Calculated properties

Crystal & System & Functional & Remark & Result \\
\hline
initially clean Mo(110) with 10.7 F atoms added per nm² & recoil ejection of F from the surface, outward normal impulse on an outermost fluorine atom bound to the surface via 2 molybdenum neighbors, 0.84 nm² simulation cell at 0 K & PBEsol on r2SCAN geometries & the same calculation in r2SCAN missed its lab check on differences between elements' cohesive energies & energy cost of removing a neutral fluorine atom with all atomic positions fixed 5.51 eV \\
subsurface interstitial O under the Si-terminated hexagonal MoSi2(10-11) surface & the most weakly bound atom of an adsorbed layer of 5.6 O atoms/nm² (4 per cell), with the others left on the surface, most stable site up to 2.15 Å deep & rev-vdW-DF2 & - & maximum host-atom displacement induced by all O atoms in the cell 1.11 Å; total host strain energy E$_{strain}$ from all O atoms in the cell 2.54 eV \\